gallium antimonide GaSb, In atom occupying a Ga lattice site; HSE06 hybrid DFT; single stable charge state of the dopant 0.00 e
aluminum arsenide AlAs, Ga atom occupying an Al lattice site; DD-RSH-CAM; single stable charge state of the dopant 0.00 e
gallium arsenide GaAs, Bi atom occupying an As lattice site; DD-RSH-CAM (remark: a further charge may be stable); single stable charge state of the dopant 0.00 e
rhombohedral MoS2, O in an interstitial position; HSE06 hybrid DFT (remark: a further charge may be stable; a lower state may be missing; this method missed its lab check); single stable charge state of the dopant 0.00 e
ordered Ga0.25Al0.75P in P-43m, #215, Er atom occupying an Al lattice site, alloy with an ordered atomic arrangement; DD-RSH-CAM; single stable charge state of the dopant 0.00 e
romarchite (SnO), Co atom occupying a Sn lattice site; HSE06 hybrid DFT (remark: this method missed its lab check); single stable charge state of the dopant 0.00 e
rutile GeO2, Ce atom occupying a Ge lattice site; HSE06 hybrid DFT (remark: not checked against measurements); single stable charge state of the dopant 0.00 e
trigonal Te in P3121, #152, S on a lattice site; HSE06 hybrid DFT (remark: this method missed its lab check); single stable charge state of the dopant 0.00 e
YAl3N4 in Cm, P on N's site, an ordered alloy, on the 2a site with 4 Al neighbours at a mean 2.02 Å; r²SCAN with HSE06 band edges (remark: a further charge may be stable); single stable charge state of the dopant 0.00 e
alpha-TeO2, Li in an interstitial position; HSE06 hybrid DFT (remark: the carriers may be the host's own; a lower state may be missing; a further charge may be stable; this method missed its lab check); single stable charge state of the dopant 1 e
ordered In0.75Al0.25As in P-43m, #215, La atom occupying an Al lattice site, alloy with an ordered atomic arrangement; DD-RSH-CAM; single stable charge state of the dopant 0.00 e
anatase (TiO2), Hf atom occupying a Ti lattice site; r²SCAN with HSE06 band edges (remark: a further charge may be stable); single stable charge state of the dopant 0.00 e